DFT results

r2SCAN+rVV10 gives a surface Co atom (bonded to 7 Si, and to Mo of the adsorbate; 0.5 Å below the adsorbate-free surface's top heavy atom) beside intact adsorbed MoO2Cl2 on adsorbate-free (111) surface of CoSi2 with Si/Co/Si as its top three atomic layers (coverage = 0.91/nm2) (remark: partly dissociated, with a bond stretched by over 18%) a shortest bond length Co-Si of 2.32 Å, a longest bond length Co-Si of 2.43 Å and a bond length Co-Mo (to the adsorbate) of 2.51 Å.